Computed values

compound	space group	system	method	remark	result
YMn3Au2	P6/mmm	-	r2SCAN	-	V/N 19 Å³ per atom
BaLaSbO5	P42/n	no spin	r2SCAN	-	calculated minimum direct energy gap 2.91 eV
YBiIn2O6	Pmn21, orthorhombic	-	r2SCAN+rVV10	-	calculated density 7.85 g/cm3; energy above the convex hull of competing phases 28 meV atom⁻¹; cohesive energy E_c 5.18 eV per atom
NiFeHfO5	P21/c	-	r2SCAN+U	-	enthalpy of formation -2.2 eV per atom
Mo4B	Cmcm, orthorhombic	-	r2SCAN	-	calculated bandgap energy 0.0 eV
KSr2Ti2OsO9	P-3m1, trigonal	-	r2SCAN+U	-	calculated density 5.94 g/cm3; energy above the convex hull of competing phases 6 meV atom⁻¹
iron dioxide	Ima2, orthorhombic	-	r2SCAN+U	the magnetic order is undecided	magnetization M 0.0 μB/atom
FeVO3	R-3	-	r2SCAN+U	-	K_0 218 GPa
Ti6CuGa	P-6m2, hexagonal	-	r2SCAN	-	enthalpy of formation -0.2 eV per atom
YGeO3	P-31m, trigonal	-	r2SCAN	-	enthalpy of formation -2.7 eV per atom
(0001) Mn5FeGe3 surface	P63/mcm, hexagonal	-	r2SCAN	-	surface energy σ 1.2 J/m^2
Mg3O2S	C2/m, monoclinic	-	r2SCAN+rVV10	-	V/N 14 Å³ per atom